freestanding (001)-oriented monoclinic HfO2 (P21/c) thin film with a thickness of 6 cation layers, 2×1 cell, bare, doped with 1 Al for Hf and 1 interstitial H per 53 Å² cell, dopants in the second cation layer
functional: LDA on r2SCAN+rVV10 geometries
remark: the same calculation in r2SCAN+rVV10 missed its lab check
dopant segregation energy referenced to the central layers of the film (negative values favour segregation): -0.373 eV per Al